r2SCAN run on FeNb2Ta3 (Cmmm, No. 65), NM calculation finished: average DOS within approximately ±0.4 eV of the Fermi level = 0.885 states/eV per atom, ΔE relative to the FM-initialized calculation = 171.4 meV per Fe atom
WC run on CaLaCo4As4 (P4/mmm) finished: average DOS within approximately ±0.2 eV of the Fermi level = 0.587 states/eV per atom, spin polarization near the Fermi level = 6.84 %, largest on-site spin moment = 0.719 μB